DFT results

When a nanosheet of HfSe2 is calculated with GGA-PBE, the effective mass of electrons is 0.33 m0.
When trigonal Mg3CdZn2Se6 in P3m1, trigonal (on the lattice of Mg3CdZn2S6) is calculated with GGA-PBEsol, the calculated E_gap is 1.58 eV.
We ran r2SCAN+rVV10 on orthorhombic CuTaO3 in Cmcm, orthorhombic (remark: doubtful: it relaxed to a cell whose proportions differ from the given one's by over 8%) and found that its reciprocal of the direction-averaged inverse hole effective mass is 2.415 m0.
We ran PBE+U on Cs2KCo3F9 in P63/mmc and found that its highest spin magnetic moment among all atomic sites is 2.820 μ_B.
We ran PET-MAD-S 1.6+D3(BJ) (machine-learned potential) on orthorhombic BiIr2NbS8 in Pmn2_1, orthorhombic and found that its cell volume per atom is 20.5 Å^3/atom.
We ran PET-OMat-S (machine-learned potential) on In7P5As2 in Imm2 (Imm2 order with 48% unlike pairs) and found that its cell volume per atom is 27.3 Å^3/atom.
We ran HSE06@PBE on monoclinic SnSiO4 in P2, monoclinic (at 3 GPa) and found that its calculated minimum direct energy gap is 4.086 eV.
We ran GGA-PBE on cubic BiPb2TaO6 in Fm-3m, cubic and found that its calculated minimum direct energy gap is 1.051 eV.
We ran r2SCAN meta-GGA on SbPbS2 in P63/mmc and found that its mean density of states in a window of roughly ±0.2 eV centred on EF is 0.319 states/eV per atom.
When tetragonal FeCoNi in I4mm, tetragonal (at 16 GPa) is calculated with GGA-PBE, the volumetric strain is -7.013 %.
When orthorhombic Al4PAs3 in Pmm2, orthorhombic is calculated with GGA-PBE (remark: doubtful), the reciprocal of the direction-averaged inverse hole effective mass is 0.290 m0.
When monoclinic Fe2CoPt in P2/m, monoclinic is calculated with DFT-LDA, the mean density of states in a window of roughly ±0.2 eV centred on EF is 1.123 states/eV per atom, the average Fermi velocity is 2.558 10⁵ m/s, the near-EF spin polarization is -58.43 % and the highest spin magnetic moment among all atomic sites is 2.683 μ_B.
We ran MACE-MPA-0 (machine-learned potential) on monoclinic TaNbSe5 in Cm, monoclinic (remark: doubtful: it relaxed to a cell whose proportions differ from the given one's by over 8%) and found that its formation energy per atom is -0.45 eV/atom.
When orthorhombic SnPb3SSe2Te in Fmmm, orthorhombic is calculated with GGA-PBEsol, the formation energy per atom is -0.46 eV/atom.
We ran GGA-PBEsol on trigonal CoPdNi in P3m1, trigonal and found that its mean density of states in a window of roughly ±0.2 eV centred on EF is 1.197 states/eV per atom, its average Fermi velocity is 3.066 10⁵ m/s, its near-EF spin polarization is -71.36 % and its highest spin magnetic moment among all atomic sites is 1.805 μ_B.
When monoclinic Ge2Si3 in C2/m, monoclinic (-1.2% biaxial strain in the (001) plane) is calculated with PET-OMAD-S (machine-learned potential), the strain energy is 2.596 meV per atom and the average in-plane stress (tensile positive) is -1.676 GPa.